Calculated properties

Q: What does SG4 give for Sn substituting for Si (site 1 of 2) in Hf5Si4 (P4_12_12) (1/16 substitution)?
A: The density of states within about 0.4 eV of the Fermi level is 0.514 states/eV per atom.

Task: estimate the DFT-HSE06 result for neutral antisite Pt on the Ga sublattice in Sr3PtGa3Ge2 (P31m) (cell size N_atoms = 27).
Answer: density of states within about 0.4 eV of the Fermi level 0.358 states/eV per atom

Task: estimate the DFT-r2SCAN result for neutral H in an interstitial position in ZrAuZn2 (F-43m) (cell size N_atoms = 32).
Answer: density of states within about 0.4 eV of the Fermi level 0.343 states/eV per atom

Task: estimate the DFT-r2SCAN result for neutral C in an interstitial position in HfVAl2 (P4/mmm) (cell size N_atoms = 32).
Answer: density of states within about 0.4 eV of the Fermi level 0.652 states/eV per atom

Task: estimate the DFT-r2SCAN result for neutral C in an interstitial position in Ti4Rh3 (R-3) (cell size N_atoms = 28).
Answer: density of states within about 0.4 eV of the Fermi level 0.924 states/eV per atom

Q: What does DFT-PBEsol give for AgCu2In4 (Fmm2)?
A: The density of states within about 0.4 eV of the Fermi level is 0.372 states/eV per atom.

Q: What does DFT-PBEsol give for LaPd2Al2 (P4/nmm)?
A: The density of states within about 0.4 eV of the Fermi level is 0.717 states/eV per atom.

Q: What does DFT-r2SCAN give for Y2Ni2Ga (Immm)?
A: The density of states within about 0.4 eV of the Fermi level is 0.702 states/eV per atom.

Task: estimate the optB88-vdW result for ZrNbAl4 (F-43m).
Answer: density of states within about 0.4 eV of the Fermi level 0.426 states/eV per atom

Q: What does DFT-HSE06 give for a neutral vacant Al site in ScAlGe (P4/nmm) (cell size N_atoms = 24)?
A: The density of states within about 0.4 eV of the Fermi level is 0.396 states/eV per atom.

Q: What does rVV10 give for S substituting for Se (site 1 of 8) in Ta2WMoSe8 (P3m1) (1/24 substitution)?
A: The density of states within about 0.4 eV of the Fermi level is 0.380 states/eV per atom.

Q: What does DFT-r2SCAN give for Au substituting for Ge in Y5Ge3 (P6_3/mcm) (1/12 substitution)?
A: The density of states within about 0.4 eV of the Fermi level is 0.594 states/eV per atom.

Q: What does r2SCAN-L give for Ti4Cu5Ag7 (P-43m)?
A: The density of states within about 0.4 eV of the Fermi level is 0.784 states/eV per atom.

Task: estimate the DFT-PBEsol result for Sr4Cu2O4BrClI2 (Amm2).
Answer: density of states within about 0.4 eV of the Fermi level 0.178 states/eV per atom and energy of mixing from Sr2CuO2ClI and Sr2CuO2BrI in the I4mm structure 1.194 meV/atom

Q: What does DFT-HSE06 give for a neutral vacant Si site (site 1 of 3) in MoSiC2 (P1) (cell size N_atoms = 24)?
A: The density of states within about 0.4 eV of the Fermi level is 0.302 states/eV per atom.

Task: estimate the DFT-r2SCAN result for a neutral Rb vacancy in Rb2NaNbOF5 (I4mm) (30-atom cell) (remark: doubtful: the average over energy may be far from the value at the Fermi level itself, and can even change the other way).
Answer: density of states within about 0.4 eV of the Fermi level 0.289 states/eV per atom

Q: What does DFT (LDA) give for W2V2S7Se (Cm)?
A: The density of states within about 0.4 eV of the Fermi level is 0.397 states/eV per atom, the spin polarisation near the Fermi level is -5.46 % and the largest spin moment on one atom is 0.373 μB.

Task: estimate the WC result for a neutral Pd vacancy (site 1 of 4) in Pd9CuIn2 (P4/mmm) (24-atom cell).
Answer: density of states within about 0.4 eV of the Fermi level 0.791 states/eV per atom

Q: What does DFT (LDA) give for Fe5GaSn2 (Cmmm)?
A: The density of states within about 0.4 eV of the Fermi level is 1.122 states/eV per atom, the spin polarisation near the Fermi level is -44.14 % and the largest spin moment on one atom is 2.282 μB.

Task: estimate the DFT-HSE06 result for Sn substituting for Si in Y2Fe2CSi2 (C2/m) (1/8 substitution).
Answer: density of states within about 0.4 eV of the Fermi level 0.314 states/eV per atom

Task: estimate the DFT-HSE06 result for Cu substituting for Mg (10-fold site) in BaMg9Al3 (C2/m) (1/36 substitution) (remark: doubtful).
Answer: density of states within about 0.4 eV of the Fermi level 0.360 states/eV per atom

Q: What does r2SCAN+rVV10 give for Sb substituting for Cr in CrGaAl2 (I4/mmm) (1/8 substitution)?
A: The density of states within about 0.4 eV of the Fermi level is 0.314 states/eV per atom, the spin polarisation near the Fermi level is -0.14 %, the net spin moment of the cell is 2.909 μB and the largest spin moment on one atom is 3.097 μB.

Task: estimate the BEEF-vdW result for U2N2Te (P-3m1).
Answer: density of states within about 0.4 eV of the Fermi level 1.597 states/eV per atom, spin polarisation near the Fermi level 88.85 % and largest spin moment on one atom 1.933 μB

Q: What does DFT-PBEsol give for a neutral vacant Y site (site 1 of 2) in LaY4Al5 (P4/mmm) (cell size N_atoms = 40)?
A: The density of states within about 0.4 eV of the Fermi level is 0.572 states/eV per atom.

Task: estimate the DFT-HSE06 result for Ti6MoCu (I4/mmm).
Answer: density of states within about 0.4 eV of the Fermi level 0.904 states/eV per atom

Q: What does DFT-PBEsol give for Ag substituting for Ni (site 2 of 7) in CoNi7Ge4 (Pm) (1 in 14)?
A: The density of states within about 0.4 eV of the Fermi level is 0.520 states/eV per atom.

Q: What does DFT-HSE06 give for CoCu3Al6 (P3m1)?
A: The density of states within about 0.4 eV of the Fermi level is 0.152 states/eV per atom.

Task: estimate the HISS result for a neutral vacant As site (site 2 of 3) in Ca2ScPd3As4 (P-4m2) (cell size N_atoms = 40).
Answer: density of states within about 0.4 eV of the Fermi level 0.269 states/eV per atom

Task: estimate the WC result for C54 titanium disilicide (Fddd).
Answer: density of states within about 0.4 eV of the Fermi level 0.365 states/eV per atom

Q: What does HSEsol give for Ca2LaGa6 (P-31m)?
A: The density of states within about 0.4 eV of the Fermi level is 0.368 states/eV per atom.

Task: estimate the DFT-HSE06 result for a neutral vacant Ca site in Ca2MgCu2 (P-3m1) (cell size N_atoms = 30).
Answer: density of states within about 0.4 eV of the Fermi level 0.528 states/eV per atom

Q: What does DFT-r2SCAN give for Zn substituting for In in In2AlTe4 (I-42m) (1/8 substitution)?
A: The density of states within about 0.4 eV of the Fermi level is 0.323 states/eV per atom.